Calculated properties

| formula | case | measured | method | electron affinity [eV] |
|---|---|---|---|---|
| hexagonal gallium monophosphide | (10-10) slab, 10.1 Å film | GaP (cubic, F-43m): electron affinity 4 eV | revPBE | 3.57 |